First-principles data

| Formula | Symmetry | Case | Functional | Remark | Result |
|---|---|---|---|---|---|
| half-Heusler LuPtSb | No. 216 | - | DFT (r2SCAN) | without LO-TO splitting | top zone-centre optical mode 147 cm^-1 |
| Ba2SnTiO6 | Amm2 | -0.5% biaxial strain in the (001) plane | GW (G0W0 from PBE) | - | computed lowest direct bandgap 4.255 eV |